First-principles data

CH3CH(CH2)CH3 transfer from Al(CH3CH(CH2)CH3)3Cl* to the Al-terminated Al3Ta(110) surface to give Al(CH3CH(CH2)CH3)2Cl* and CH3CH(CH2)CH3* by r²SCAN+rVV10//rev-vdW-DF2 (remark: the same calculation in rev-vdW-DF2 missed its lab check; an earlier saddle may be higher; only an estimate, as no saddle converged; further bonds break past the saddle) -> activation barrier from the adsorbed reactant 0.54 eV
amorphous In-Zn-O with In:Zn = 1:3, O atom (bonded to 1 In and 3 Zn; 3.11 Å from the defect) at an O vacancy holding one H (charge +1; as H on metal; the missing O was bonded to 1 In and 3 Zn; nearest metals Zn at 1.9 Å, Zn at 2.0 Å, In at 2.3 Å, Zn at 2.4 Å and Zn at 3.1 Å) by HSE06 on r²SCAN geometries (remark: such values missed their lab check; a learned potential made the glass) -> quadrupole coupling C_Q of ¹⁷O -2.09 MHz
clean TiN (100) facet, reaction Ru(C6H6)(chd) → Ru(chd)* + C6H6* (Ru(C6H6)(chd) = (benzene)(1,3-cyclohexadiene)ruthenium) at a full inhibitor layer of bis(dimethylamino)dimethylsilane (bound by SiMe2(NMe2)2 → SiC4H12N* + C2H6N*; 1.1 per nm²), 1.78 nm² cell by r²SCAN+rVV10 (remark: not checked against measurements; its electronic state is in doubt) -> reaction energy (from the separated reactants to the adsorbed products) -0.40 eV
F adsorbed on clean Ge(100)-p(2×2) with tilted dimers, 3.1 atoms/nm², removal of one surface atom as GeF2(g), 1.28 nm² cell by r²SCAN+rVV10 (remark: not checked against measurements; an upper bound) -> removal energy (at the easiest site found, with any ligands taken from the surface) 3.14 eV